{"compound": "Sn2SBrCl", "space_group": "#13", "method": "r²SCAN+rVV10 shifted to the HSE06 gap", "computed onset above band gap [eV]": 0.43, "onset of direct absorption at 10 per μm [eV]": 2.76, "direct absorption at 589 nm [per μm]": 1.9, "efficiency of an ideal solar cell 0.5 μm thick by direct absorption [%]": 17.8}
{"compound": "MnNb2Ta2", "space_group": "#139", "method": "r2SCAN", "permittivity at 633 nm (ε1)": -3.1, "permittivity at 633 nm (ε2)": 29}
{"compound": "Ru3Mg2La5", "space_group": "#199", "method": "r2SCAN", "plasma frequency [eV]": 1.41, "rms Fermi velocity [×10⁵ m/s]": 2.20, "resistivity times mean free path [×10⁻¹⁶ Ω m²]": 60.4}
{"compound": "Au5Sr7", "space_group": "#12", "method": "r2SCAN", "remark": "metallic, and in good metals electrons carry most of the heat", "bulk over shear modulus": 2.42, "longitudinal sound speed [km/s]": 2.72, "transverse sound speed [km/s]": 1.40, "mean sound speed [km/s]": 1.57, "Debye temperature [K]": 143, "minimum lattice thermal conductivity [W/(m K)]": 0.29}
{"compound": "RhAsO4", "space_group": "Cmmm", "method": "r2SCAN", "mean Bader charge (Rh) [e]": 1.53, "mean Bader charge (As) [e]": 2.79, "mean Bader charge (O) [e]": -1.08}
{"compound": "Sr5InGa2", "space_group": "I4/mcm", "method": "r2SCAN", "bulk modulus [GPa]": 26}
{"compound": "Cs2VOF5", "space_group": "I4mm", "method": "r²SCAN shifted to the HSE06 gap", "refractive index at long wavelengths": 1.59, "electronic permittivity": 2.52, "refractive index at 589 nm": 1.61, "birefringence at long wavelengths": 0.118, "birefringence at 589 nm": 0.131, "Abbe number": 38}
{"compound": "V2RhAl2", "space_group": "I4/mmm", "method": "r2SCAN", "nearest neighbours (V–V) [Å]": 2.42, "nearest neighbours (Rh–Al) [Å]": 2.61}